First-principles data

Task: estimate the HSE12s result for white tin (tin) (uniaxial strain ε = -3.6% along [100]).
Answer: D(E) averaged from about 0.2 eV below to about 0.2 eV above EF 0.403 states/eV per atom, Fermi velocity averaged over the Fermi surface 14.43 10⁵ m/s and uniaxial stress (tension positive) -1.735 GPa

Q: What does DFT-PBEsol give for TiFeCoGa (space group #216)?
A: The D(E) averaged from about 0.2 eV below to about 0.2 eV above EF is 0.192 states/eV per atom and the Fermi velocity averaged over the Fermi surface is 2.331 10⁵ m/s.

Task: estimate the DFT (LDA) result for B2 CoGa (space group #221) (remark: doubtful: the average over energy may be far from the value at the Fermi level itself, and can even change the other way).
Answer: D(E) averaged from about 0.2 eV below to about 0.2 eV above EF 0.677 states/eV per atom and Fermi velocity averaged over the Fermi surface 2.748 10⁵ m/s

Task: estimate the HISS result for Hf₂TaCN (space group #160) (in the Hf₂ZrCN lattice).
Answer: D(E) averaged from about 0.2 eV below to about 0.2 eV above EF 0.175 states/eV per atom

Task: estimate the HSEsol+SOC result for AgSb3 (space group P4/mmm).
Answer: D(E) averaged from about 0.2 eV below to about 0.2 eV above EF 0.328 states/eV per atom and Fermi velocity averaged over the Fermi surface 11.67 10⁵ m/s

Task: estimate the r2SCAN+rVV10 result for HfMnAu₄ (space group #12) (+1.5% shear, axes [010] and [100]).
Answer: D(E) averaged from about 0.2 eV below to about 0.2 eV above EF 0.313 states/eV per atom, spin polarization around the Fermi energy 23.19 %, largest local magnetic moment (spin contribution) 4.332 Bohr magnetons, energy relative to the unstrained structure 0.944 meV per atom and shear stress 1.148 GPa

Q: What does TM give for AlB2-type scandium diboride (space group #191) ((0001)-plane biaxial strain: +1.6%, cell clamped out of plane)?
A: The D(E) averaged from about 0.2 eV below to about 0.2 eV above EF is 0.301 states/eV per atom, the Fermi velocity averaged over the Fermi surface is 6.109 10⁵ m/s, the energy relative to the unstrained structure is 8.455 meV per atom and the mean in-plane stress σ∥ (positive = tensile) is 8.661 GPa.

Task: estimate the DFT-PBEsol result for Sc3Pt2Al (space group Immm) (-3% biaxial strain in the (001) plane).
Answer: D(E) averaged from about 0.2 eV below to about 0.2 eV above EF 0.634 states/eV per atom, energy relative to the unstrained structure 19.19 meV per atom and mean in-plane stress σ∥ (positive = tensile) -5.863 GPa